[r²SCAN] Y2PdSi3 in Fmmm: intensity reflection coefficient at 450 nm = 43 %, intensity reflection coefficient at 550 nm = 48 %, intensity reflection coefficient at 633 nm = 48 %, intensity reflection coefficient at 650 nm = 48 %
[r²SCAN] hexagonal CuNb3Se6 in P63/mcm, no. 193: 400–700 nm absorption cross section per volume of a sphere in water in the small-particle limit = 8.7 μm²/μm³, 700–1350 nm absorption cross section per volume of a sphere in water in the small-particle limit = 2.2 μm²/μm³
[r2SCAN+rVV10] rhombohedral Cs4La3PaS8 in R-3m, no. 166: average Bader volume of Cs = 37.2 Å^3, average Bader volume of La = 22.0 Å^3, average Bader volume of Pa = 21.5 Å^3, average Bader volume of S = 33.4 Å^3
[r2SCAN+SOC] hexagonal Ba(SH)I in P63mc, no. 186: energy separation of the spin-split valence bands = 0.00 meV, conduction-electron spin splitting = 0.00 meV
[r2SCAN+SOC] monoclinic Nb2FeRuAs2 in Pm, no. 6: r2SCAN Eg w/ SOC = 0.55 eV
[r2SCAN+rVV10] tetragonal Hg2BrCl in I4mm, no. 107: main component Vzz of the EFG tensor at Br = 24.7 ×10²¹ V/m², asymmetry parameter η of the Br EFG tensor = 0.00, magnitude of the Br quadrupole coupling constant = 185 MHz, highest zero-field quadrupole resonance frequency of the Br nuclei = 92.3 MHz, main component Vzz of the EFG tensor at Cl = 12.7 ×10²¹ V/m², asymmetry parameter η of the Cl EFG tensor = 0.00
[r2SCAN+rVV10] orthorhombic C4H7InO5 in Cmcm, no. 63: energy above the convex hull = 113 meV per atom, cohesive energy = 4.61 eV/atom, density = 2.40 g cm⁻³
[r²SCAN] monoclinic Y(SeO4)Cl in C2/m, no. 12: magnitude of the Cl quadrupole coupling constant = 9.08 MHz, highest zero-field quadrupole resonance frequency of the Cl nuclei = 4.82 MHz
[r2SCAN+SOC] monoclinic LuYO3 in C2, no. 5: energy separation of the spin-split valence bands = 10 meV, valence-band spin-splitting constant = 0.10 eV Å, conduction-electron spin splitting = 0.00 meV
[r2SCAN+rVV10] rhombohedral Ge2SeS in R3m, no. 160: bulk modulus B = 23 GPa
[r²SCAN] orthorhombic CaPt2Sn4 in Pnma, no. 62: density of states at the Fermi level with spin-orbit coupling = 0.42 per eV per atom
[r²SCAN] Ba6PtCu in R-3: saturation magnetic polarisation Js = 0.014 T, spin polarisation at the Fermi level = -8 %
[r2SCAN+rVV10 shifted to the HSE06 gap] monoclinic KP2HS6 in C2/c, no. 15: direct absorption onset at α = 1 μm⁻¹ = 3.58 eV, calculated energy difference ΔE (absorption onset minus band gap) = 0.34 eV, direct absorption onset at α = 10 μm⁻¹ = 4.00 eV, 589 nm absorption coefficient due to k-conserving transitions = 0.00 per μm, theoretical maximum power conversion efficiency of a 0.5 μm thick solar cell from direct absorption = 1.0 %
[r²SCAN] monoclinic NaCuPO4 in P21/c, no. 14: B/G = 1.83, longitudinal sound velocity = 6.20 km/s, transverse sound velocity = 3.49 km/s, average speed of sound = 3.88 km/s, characteristic Debye temperature Θ = 520 K, κph,min = 1.5 W/(m K)
[r2SCAN+rVV10] monoclinic C9H4N3OSTl in P21/c, no. 14: V/N = 13 Å³/atom
[r2SCAN+rVV10] monoclinic RbGa3S5 in P21/c, no. 14: Rb 4p orbital occupancy per atom = 6.0, occupied Rb 4p band center relative to the valence band maximum = -9.91 eV, Ga 4s orbital occupancy per atom = 0.9, occupied Ga 4s band center relative to the valence band maximum = -7.13 eV, Ga 4p orbital occupancy per atom = 1.7, S 3p orbital occupancy per atom = 4.7